[DFT-r2SCAN] CrP2/Si(110) Schottky contact: interface energy = 1.29 J/m²
[DFT-r2SCAN] Sb/BAs(001) Schottky contact: interface energy = 0.77 J/m²
[DFT-r2SCAN] TiCu2Al on Ge(110): interface energy = 0.74 J/m²
[DFT-r2SCAN] ZrZn on ZnO(0001): interface energy = -1.93 J/m²
[DFT-r2SCAN] Cu/BeTe(001) Schottky contact: interface energy = 1.20 J/m²
[DFT-r2SCAN] TiAl2/β-Ga2O3(-201) Schottky contact: interface energy = -2.44 J/m²
[DFT-r2SCAN] LaPd3/BAs(001) Schottky contact: interface energy = 0.03 J/m²
[DFT-r2SCAN] ZrGe2/Ga2AsP(110) Schottky contact: interface energy = 0.57 J/m²